[DFT-LDA] bcc vanadium: bulk modulus B0 = 207 GPa; vs observed: bulk modulus 161.9 GPa (298 K)
[PET-OMat-S (machine-learned potential)] RuAsN (Pmn2_1): bulk modulus B0 = 207 GPa
[DFT (PBEsol)] InAl2Sb3 (I-4m2): bulk modulus B0 = 50 GPa
[DFT (PBEsol)] body-centered cubic tungsten: bulk modulus B0 = 323 GPa; vs observed: bulk modulus 308 GPa (bcc)
[DFT (PBEsol)] CaZnO2 (P-6m2): bulk modulus B0 = 112 GPa
[PET-OMAD-S (machine-learned potential)] ZrVSi2 (Pmc21): bulk modulus B0 = 152 GPa
[PET-OMAD-S+D3(BJ) (machine-learned potential)] Li2VBiO6 (R3): bulk modulus B0 = 80 GPa
[SevenNet-0 (machine-learned potential)] BaHfO2F2 (R3m): bulk modulus B0 = 117 GPa
[PET-OMat-S (machine-learned potential)] ordered Sn0.2Ge0.8S (R3m): bulk modulus B0 = 36 GPa
[MACE-MPA-0 (machine-learned potential)] Ca8Sb4OH2 (I4/mmm): bulk modulus B0 = 44 GPa
[DFT (PBEsol)] ordered Mg0.75Cd0.25Se0.5Te0.5 (Pmmm): bulk modulus B0 = 58 GPa
[DFT (PBEsol)] Be (P63/mmc): bulk modulus B0 = 124 GPa; vs observed: bulk modulus 110 GPa (hcp, 298 K, annealed)
[GFN1-xTB (tight binding)] ordered Al0.6Ga0.4P0.8As0.2 (R3m): bulk modulus B0 = 67 GPa
[SevenNet-l3i5 (machine-learned potential)] Ge7C (R3): bulk modulus B0 = 49 GPa
[PBE+U+D4] Rb2AuCuO2 (C2/m): bulk modulus B0 = 21 GPa
[r2SCAN meta-GGA] ordered YSc0.5Ga0.5N2 (R-3m): bulk modulus B0 = 187 GPa